Computed values

With optB86b-vdW on r²SCAN geometries, we obtain for the Ga_Ir defect in IrO2 (space group P4_2/mnm) (remark: not checked against measurements) a solution energy (against bulk Ga and bulk Ir) of -2.62 eV.
Calculations on the Os_i defect in WC (space group P-6m2) with r²SCAN (remark: not checked against measurements) yield a solution energy (against bulk Os) of 12.01 eV.
With optB86b-vdW on r²SCAN geometries, we obtain for Y on Al's site in Ti2AlC (space group P63/mmc) (remark: not checked against measurements) a solution energy (against bulk Y and bulk Al) of 1.45 eV.
Calculations on the Rh_i defect in CoSi2 (space group Fm-3m) with r²SCAN (remark: not checked against measurements; it pushes an atom of Co off its site) yield a solution energy (against bulk Rh) of -0.81 eV.
With PBEsol on r²SCAN geometries, we obtain for Os on Zr's site in ZrC (space group Fm-3m) (rich limits set by the pure elements or spontaneous vacancies, ignoring other compounds) (remark: not checked against measurements) a solution energy (Zr-rich, Os from bulk Os) of 3.30 eV and a solution energy (C-rich, Os from bulk Os) of 2.34 eV.
Calculations on the Cd_Ta defect in Ta4N5 (space group I4/m) with PBEsol on r²SCAN geometries (remark: not checked against measurements) yield a solution energy (against bulk Cd and bulk Ta) of 5.19 eV.
With r²SCAN, we obtain for the P_i defect in CoSi (space group P2_13) (most stable site, P takes a site of Si and pushes that atom out, P next to 6 Co and 2 Si, one Si atom moved from its own site to a site of Co, host Co displaced off the lattice sites, P taken from P2 gas) (remark: not checked against measurements) a solution energy (without zero-point energy) of 4.95 eV and a solution energy (with zero-point energy) of 5.00 eV.
With r²SCAN+rVV10 on rescaled r²SCAN geometries, we obtain for Cl at a vacancy trap on the Si sublattice of Ni3Si (space group Pm-3m) (Cl next to 12 Ni, including the vacancy's formation, Cl taken from Cl2 gas, removed Si referred to the pure element) (remark: not checked against measurements) a solution energy (without zero-point energy) of 4.45 eV and a solution energy (with zero-point energy from r2SCAN) of 4.45 eV.
Calculations on an additional rhodium atom in the amorphous Ta2O5 matrix (charge +1, Fermi level at mid-gap, mean over cells' lowest sites) with PBEsol on r²SCAN geometries (remark: not checked against measurements; a learned potential made the glass) yield a solution energy (against bulk Rh) of 1.67 eV and a solution energy (against a free Rh atom) of -5.00 eV.
Calculations on Nb on Al's site in RhAl (space group Pm-3m) with r²SCAN (remark: not checked against measurements) yield a solution energy (against bulk Nb and bulk Al) of 2.23 eV.
Calculations on Br at a vacancy trap on the Ru sublattice of RuAl (space group Pm-3m) (Br next to 8 Al and 6 Ru, including the vacancy's formation, Br taken from Br2 gas, removed Ru referred to the pure element) with r²SCAN (remark: not checked against measurements) yield a solution energy (without zero-point energy) of 3.55 eV and a solution energy (with zero-point energy) of 3.55 eV.
With r²SCAN, we obtain for the Re_Ti defect in TiN (space group Fm-3m) (rich limits set by the pure elements or spontaneous vacancies, ignoring other compounds) (remark: not checked against measurements) a solution energy (Ti-rich, Re from bulk Re) of 3.94 eV and a solution energy (N-rich, Re from bulk Re) of 1.73 eV.
Calculations on O trapped at a vacancy of Al in V2AlC (space group P63/mmc) (O next to 2 Al and 2 V, including the vacancy's formation, O taken from O2 gas, removed Al referred to the pure element) with RPBE on rescaled r²SCAN geometries (remark: not checked against measurements) yield a solution energy (without zero-point energy) of -0.35 eV and a solution energy (with zero-point energy from r2SCAN) of -0.31 eV.
Calculations on I at a vacancy trap on the N sublattice of TaN (space group P-62m) (I next to 5 Ta and 6 N, including the vacancy's formation, I taken from HI with release of H2, removed N referred to the pure element) with r²SCAN+rVV10 on rescaled r²SCAN geometries (remark: not checked against measurements; the small cell strains the trapped impurity, raising its energy) yield a solution energy (without zero-point energy) of 13.02 eV and a solution energy (with zero-point energy from r2SCAN) of 13.06 eV.
With PBEsol on r²SCAN geometries, we obtain for yttrium interstitial in hydrogenated SiCN glass, 21 at.% hydrogen (charge +2, Fermi level at mid-gap, mean over cells' lowest sites) (remark: not checked against measurements; the glass is a bond-switching model; the guest binds to a flaw of the glass in some cells; the glass settled further in some cells; charge or spin leaves the guest in some cells) a solution energy (against bulk Y) of -1.19 eV and a solution energy (against a free Y atom) of -5.80 eV.
Calculations on the Mg_Ta defect in TaB2 (space group P6/mmm) with optB86b-vdW on r²SCAN geometries (remark: not checked against measurements) yield a solution energy (against bulk Mg and bulk Ta) of 0.38 eV.
Calculations on the Ge_Si defect in RhSi (space group Pnma) (rich limits set by the pure elements or spontaneous vacancies, ignoring other compounds) with optB86b-vdW on r²SCAN geometries (remark: not checked against measurements) yield a solution energy (Rh-rich, Ge from bulk Ge) of -0.99 eV and a solution energy (Si-rich, Ge from bulk Ge) of 0.57 eV.
Calculations on Cd on Ta's site in Ta2C (space group P-3m1) with RPBE on r²SCAN geometries (remark: not checked against measurements) yield a solution energy (against bulk Cd and bulk Ta) of 3.77 eV.
Calculations on interstitial Pt in Mo2N (space group I41/amd) with r²SCAN (remark: not checked against measurements; the host's order may not be its lowest; the perfect host can distort, which makes this less sure; the ideal crystal is unstable in this method; a lower, disordered structure isn't counted) yield a solution energy (against bulk Pt) of 4.21 eV.
Calculations on Au on V's site in V2N (space group P-31m) with r²SCAN (remark: not checked against measurements) yield a solution energy (against bulk Au and bulk V) of 4.50 eV.
With PBEsol on r²SCAN geometries, we obtain for the K_Nb defect in NbAl3 (space group I4/mmm) (rich limits set by the pure elements or spontaneous vacancies, ignoring other compounds) (remark: not checked against measurements) a solution energy (Nb-rich, K from bulk K) of 5.15 eV and a solution energy (Al-rich, K from bulk K) of 3.46 eV.
Calculations on an extra Ge atom in amorphous Cu50Zr50 (relaxed from the largest voids, mean over sites) with RPBE on r²SCAN geometries (remark: not checked against measurements; a learned potential made the glass) yield a solution energy (against bulk Ge) of -0.86 eV.
With PBEsol on r²SCAN geometries, we obtain for the Li_Si defect in TiSi (space group Pnma) (remark: not checked against measurements) a solution energy (against bulk Li and bulk Si) of 2.31 eV.
Calculations on a single added Mo atom in borophosphosilicate glass of composition B:P:Si = 3:2:14 (charge +1, Fermi level at mid-gap, mean over cells' lowest sites) with PBEsol on r²SCAN geometries (remark: not checked against measurements; the glass is a bond-switching model; this method may prefer other sites) yield a solution energy (against bulk Mo) of 4.06 eV and a solution energy (against a free Mo atom) of -3.06 eV.